Compound & Space group & Functional & Remark & Result \\
\hline
CsHf3Ru3Ir8Sb2 & P4/mmm & DFT-r2SCAN & the magnetic order is undecided & net magnetic moment 0.00 μB per atom \\
FeRuIrGe (110) surface & F-43m, no. 216 & DFT-r2SCAN & - & surface energy 1.71 J/m² \\